HSE06 hybrid DFT predicts that Mg4ZnSeTe4 in Cm (+1.5% biaxial strain in the (001) plane) has a calculated Eg (direct) of 2.834 eV, a hole effective mass (harmonic mean over directions) of 0.427 m0, a strain energy of 2.418 meV per atom and an average in-plane normal stress (+ tensile, − compressive) of 0.821 GPa.

r2SCAN meta-GGA predicts that Ta4VMn5 in P4/mmm, tetragonal has an average DOS within approximately ±0.2 eV of the Fermi level of 0.241 states/eV per atom.

r²SCAN+D3(BJ)-ATM predicts that Y4Ag4Se3STe4 in Pm has a mean atomic volume of 26.5 A^3/atom.

r²SCAN+rVV10+SOC predicts that La2AgAuSn4 in Amm2 has a formation energy per atom of -0.57 eV/atom.

PBEsol+DMFT predicts that LiSc4Ru2 in R-3m, rhombohedral has a max. long-lived d moment (PM state) of 0.055 μ_B, a largest instantaneous d-shell magnetic moment of 1.411 μ_B and a mass enhancement factor of 1.014.

r²SCAN+rVV10 predicts that CrPt3As2 in Ibam, orthorhombic (remark: not the ground state; doubtful: it includes the strain energy of another functional's geometry) has a formation energy per atom of -0.08 eV/atom.

PET-OMAD-S (machine-learned potential) predicts that Ga5AlB2N8 in P3m1, trigonal (at 3 GPa) has a mean atomic volume of 9.8 A^3/atom.

MACE-MPA-0 (machine-learned potential) predicts that Ca2SnMg2Se5 in I4mm has a mean atomic volume of 24.8 A^3/atom.

HSE06+D3(BJ) predicts that C2H6S2 in P2_12_12_1, orthorhombic (+4.5% shear strain between [100] and [010]) has a calculated Eg (direct) of 5.443 eV, a hole effective mass (harmonic mean over directions) of 3.674 m0, a strain energy of 0.329 meV per atom and a shear stress τ of 0.209 GPa.

MS1 gives RuPd8 in I4/mmm a mean atomic volume of 14.6 A^3/atom.

vdW-DF3-opt2 gives SbS in P-3m1, trigonal (-1% biaxial strain in the (0001) plane) a calculated E_gap of 0.00 eV.

CHGNet 0.3.0 (machine-learned potential) predicts that Co4CuAl5 in R-3m, rhombohedral (+2% biaxial strain in the (0001) plane) has a mean atomic volume of 12.2 A^3/atom.

r2SCAN meta-GGA gives SrB2PtO6 in R-3, rhombohedral (-1.2% biaxial strain in the (0001) plane) an electron band mass of 2.33 m0.

HSE06+D3(BJ) gives Bi7SbTe12 in Pm a calculated E_gap of 0.90 eV.

HSE06 hybrid DFT gives Sr2Zn3Al5 in P-4m2, tetragonal (remark: doubtful) an average DOS within approximately ±0.2 eV of the Fermi level of 0.303 states/eV per atom.

MACE-MPA-0 (machine-learned potential) gives CaPt2GaSn in P4/nmm, tetragonal a formation energy per atom of -0.79 eV/atom.